Crystal	Symmetry	Case	Functional	Remark	Result
magnesium monosulfide (MgS)	P63mc, No. 186	(10-10) facet, 3.5 Å slab	DFT-PBE	-	ionization potential 4.74 eV
ilmenite nickel titanium oxide	-	neutral point defect V_Ni, 40-atom supercell, referenced to the pure elements	DFT-PBE	doubtful	formation energy 2.05 eV
lithium metaaluminate (LiAlO2)	P41212, No. 92	neutral point defect V_Al, 32-atom simulation cell	DFT-PBEsol	-	mean outward shift of the defect site's first shell of neighbours 0.173 Å; largest shift of a host atom 0.313 Å
WMoN2	Imm2	(100) surface, 4.3 Å film	DFT-PBEsol	-	mean distance to the nearest neighbour 2.077 Å; distance between the film's outermost nuclei 2.682 Å; shortest distance between two atoms 2.040 Å